{"compound": "Ti2W3Pt", "space_group": "P4/mmm", "method": "derived from our DFT code (r2SCAN) and from the RPA on formation and cohesion (on r2SCAN's orbitals)", "disagreement between the RPA's formation energy and the functional's [eV per atom]": 0.05}
{"compound": "AgTaO3", "space_group": "R-3c", "method": "derived from our DFT code (r2SCAN) and from the RPA on formation and cohesion (on r2SCAN's orbitals)", "disagreement between the RPA's formation energy and the functional's [eV per atom]": 0.03}
{"compound": "YMgIr", "space_group": "Pnma", "method": "derived from VASP (r2SCAN) and from the RPA on formation and cohesion (on r2SCAN's orbitals)", "disagreement between the RPA's formation energy and the functional's [eV per atom]": 0.03}
{"compound": "Cu3AlTe4", "space_group": "I-42m", "method": "derived from VASP (BEEF-vdW) and from the RPA on formation and cohesion (on r2SCAN's orbitals)", "disagreement between the RPA's formation energy and the functional's [eV per atom]": 0.05}
{"compound": "Sr2AsI", "space_group": "R-3m", "method": "derived from our DFT code (r2SCAN) and from the RPA on formation and cohesion (on r2SCAN's orbitals)", "disagreement between the RPA's formation energy and the functional's [eV per atom]": 0.04}
{"compound": "Zr2(CN2)N2", "space_group": "Immm", "method": "derived from our DFT code (r2SCAN) and from the RPA on formation and cohesion (on r2SCAN's orbitals)", "disagreement between the RPA's formation energy and the functional's [eV per atom]": 0.19}
{"compound": "LaYC2", "space_group": "Pmn2_1", "method": "derived from our DFT code (PBEsol) and from the RPA on formation and cohesion (on r2SCAN's orbitals)", "disagreement between the RPA's formation energy and the functional's [eV per atom]": 0.06}
{"compound": "osbornite (TiN)", "method": "derived from our DFT code (r2SCAN) and from the RPA on formation and cohesion (on r2SCAN's orbitals)", "disagreement between the RPA's formation energy and the functional's [eV per atom]": 0.18}